Simulation summary

formula	case	functional	remark	result
InGaZnO4 with an amorphous structure	Ga atom (bonded to 4 O; 2.41 Å from the defect) at interstitial H (charge +1; as a hydroxyl; nearest metals Ga at 2.3 Å, Ga at 2.4 Å, Zn at 2.6 Å, Zn at 2.6 Å and Ga at 2.9 Å)	HSE06 on r2SCAN geometries	such values missed their lab check; a learned potential made the glass	⁷¹Ga quadrupolar coupling constant C_Q 17.7 MHz
amorphous In-Ga-Zn oxide (In:Ga:Zn = 1:2:1)	Ga atom (bonded to 4 O; 3.80 Å from the defect) at an O vacancy holding two H (charge +2; as one H on metal and a hydroxyl; the missing O was bonded to 1 In, 2 Ga and 1 Zn; nearest metals Zn at 1.8 Å, In at 2.0 Å, Ga at 2.4 Å, Ga at 2.8 Å and Ga at 3.2 Å)	r2SCAN	such values missed their lab check; a learned potential made the glass; includes a lasting rearrangement of the glass	⁷¹Ga quadrupolar coupling constant C_Q 10.7 MHz; asymmetry parameter η of the electric field gradient tensor 0.66
indium gallium oxide (amorphous, 1 In per 5 Ga)	Ga atom (bonded to 4 O at 1.80 to 1.87 Å), defect-free, quenched sample 2	r2SCAN with semicore states	such values missed their lab check; a learned potential made the glass	⁷¹Ga quadrupolar coupling constant C_Q 19.2 MHz
amorphous In-Ga-Zn oxide (In:Ga:Zn = 1:3:6)	Ga atom (bonded to 4 O; 3.95 Å from the defect) at an O vacancy holding two H (charge +2; as one H on metal and a hydroxyl; the missing O was bonded to 1 In, 1 Ga and 1 Zn; nearest metals Ga at 2.1 Å, Zn at 2.5 Å, In at 2.7 Å, Zn at 3.3 Å and Ga at 3.5 Å)	LAK on r2SCAN geometries	such values missed their lab check; a learned potential made the glass	⁷¹Ga quadrupolar coupling constant C_Q 22.3 MHz
In-Ga-Zn oxide (amorphous, 2:1:1 metal atomic ratio)	Ga atom (bonded to 4 O; 3.22 Å from the defect) at an O vacancy holding one H (charge -1; as H on metal; the missing O was bonded to 2 Ga and 1 Zn; nearest metals Ga at 1.7 Å, Ga at 1.9 Å, Zn at 2.4 Å, Ga at 2.6 Å and Ga at 3.7 Å)	LAK on r2SCAN geometries	such values missed their lab check; a learned potential made the glass; the structure isn't a minimum in HSE06; metals trap two of the electrons, and in HSE06 such forms are almost never as stable as charge +1	⁷¹Ga quadrupolar coupling constant C_Q -17.6 MHz
gallium zinc oxide (amorphous, 1 Ga per 2 Zn)	Ga atom (bonded to 5 O; 3.85 Å from the defect) at an O vacancy holding two H (charge +2; as one H on metal and a hydroxyl; the missing O was bonded to 1 Ga and 3 Zn; nearest metals Ga at 1.9 Å, Zn at 1.9 Å, Zn at 2.1 Å, Zn at 2.8 Å and Zn at 3.3 Å)	r2SCAN	such values missed their lab check; a learned potential made the glass	⁷¹Ga quadrupolar coupling constant C_Q -11.1 MHz; asymmetry parameter η of the electric field gradient tensor 0.37
amorphous In-Ga-Zn oxide (In:Ga:Zn = 1:1:4)	Ga atom (bonded to 4 O; 2.48 Å from the defect) at interstitial H (charge +1; as a hydroxyl; nearest metals Zn at 2.3 Å, Ga at 2.5 Å, Zn at 2.5 Å, In at 2.6 Å and Zn at 2.9 Å)	r2SCAN	such values missed their lab check; a learned potential made the glass; includes a lasting rearrangement of the glass	⁷¹Ga quadrupolar coupling constant C_Q 8.2 MHz; asymmetry parameter η of the electric field gradient tensor 0.69
Ga2O3 with an amorphous structure	Ga atom (bonded to 4 O; 3.12 Å from the defect) at an O vacancy holding one H (charge +1; as H on metal; the missing O was bonded to 3 Ga; nearest metals Ga at 1.7 Å, Ga at 2.0 Å, Ga at 2.0 Å, Ga at 2.9 Å and Ga at 3.1 Å)	LAK on r2SCAN geometries	such values missed their lab check; a learned potential made the glass	⁷¹Ga quadrupolar coupling constant C_Q 21.9 MHz
indium gallium oxide (amorphous, 1 In per 1 Ga)	Ga atom (neighbours O at 1.80, 1.83 and 1.86 Å; H at 1.70 Å; nearest metal Ga at 3.18 Å; 1.7 Å from the defect) at an O vacancy holding two H (charge +2; as one H on metal and a hydroxyl; the missing O was bonded to 1 In and 2 Ga; nearest metals Ga at 1.8 Å, Ga at 1.9 Å, In at 2.4 Å, Ga at 3.4 Å and In at 3.8 Å)	HSE06 on r2SCAN geometries	such values missed their lab check; a learned potential made the glass; the sign means little, as η is near 1	⁷¹Ga quadrupolar coupling constant C_Q 25.6 MHz; asymmetry parameter η of the electric field gradient tensor 0.90
gallium zinc oxide (amorphous, 1 Ga per 1 Zn)	Ga atom (bonded to 5 O; 3.24 Å from the defect) at interstitial H (charge -1; as H on metal; nearest metals Ga at 1.6 Å, Zn at 2.4 Å, Ga at 3.0 Å, Ga at 3.2 Å and Zn at 3.3 Å)	LAK on r2SCAN geometries	such values missed their lab check; a learned potential made the glass; usually not the lowest form at this charge	⁷¹Ga quadrupolar coupling constant C_Q 23.9 MHz
In-Ga-Zn oxide (amorphous, 3:1:1 metal atomic ratio)	Ga atom (bonded to 5 O; to 4 O without the defect; 2.46 Å from the defect) at an O vacancy holding two H (charge +2; as one H on metal and a hydroxyl; the missing O was bonded to 1 In and 3 Zn; nearest metals In at 2.0 Å, Zn at 2.1 Å, Zn at 2.3 Å, Zn at 2.8 Å and Zn at 3.1 Å)	HSE06 on r2SCAN geometries	such values missed their lab check; a learned potential made the glass	⁷¹Ga quadrupolar coupling constant C_Q -14.9 MHz
In-Ga-Zn oxide (amorphous, 1:3:2 metal atomic ratio)	Ga atom (bonded to 4 O; to 5 O without the defect; 2.20 Å from the defect) at an O vacancy holding one H (charge -1; as H on metal; the missing O was bonded to 3 Ga and 1 Zn; nearest metals Ga at 2.0 Å, Ga at 2.2 Å, Ga at 2.4 Å, Zn at 2.4 Å and Ga at 3.0 Å)	HSE06 on r2SCAN geometries	such values missed their lab check; a learned potential made the glass; it may ionize in a larger cell; metals trap two of the electrons, and in HSE06 such forms are almost never as stable as charge +1; includes a lasting rearrangement of the glass	⁷¹Ga quadrupolar coupling constant C_Q 15.8 MHz
In-Ga-Zn oxide (amorphous, 4:2:3 metal atomic ratio)	Ga atom (bonded to 4 O at 1.84 to 1.88 Å), defect-free, quenched sample 2	r2SCAN with semicore states	such values missed their lab check; a learned potential made the glass	⁷¹Ga quadrupolar coupling constant C_Q -9.2 MHz
In-Ga-Zn oxide (amorphous, 1:4:1 metal atomic ratio)	Ga atom (bonded to 4 O at 1.81 to 1.85 Å), defect-free, quenched sample 2	r2SCAN with semicore states	such values missed their lab check; a learned potential made the glass	⁷¹Ga quadrupolar coupling constant C_Q 16.1 MHz
In-Ga-Zn oxide (amorphous, 2:3:1 metal atomic ratio)	Ga atom (bonded to 5 O; 3.49 Å from the defect) at an O vacancy (charge 0; the missing O was bonded to 1 In and 2 Ga; nearest metals In at 1.4 Å, Ga at 2.0 Å, Ga at 2.5 Å, Zn at 3.5 Å and Ga at 3.5 Å)	LAK on r2SCAN geometries	such values missed their lab check; a learned potential made the glass	⁷¹Ga quadrupolar coupling constant C_Q -21.0 MHz
In-Ga-Zn oxide (amorphous, 2:1:3 metal atomic ratio)	Ga atom (bonded to 4 O; 3.70 Å from the defect) at interstitial H (charge +1; as a hydroxyl; nearest metals Zn at 2.3 Å, Zn at 2.4 Å, Ga at 2.5 Å, In at 2.9 Å and In at 2.9 Å)	LAK on r2SCAN geometries	such values missed their lab check; a learned potential made the glass	⁷¹Ga quadrupolar coupling constant C_Q 20.3 MHz